DFT results

Q: What does r²SCAN+U give for Mn2CuKO6 (space group C2/m)?
A: The formation energy from the elements is -1.7 eV atom⁻¹.